Computed values

compound & space group & case & method & surface energy σ [J/m^2] \\
\hline
Ga2CuLi6 & R-3m, no. 166 & (01-11) face & r²SCAN & 0.72 \\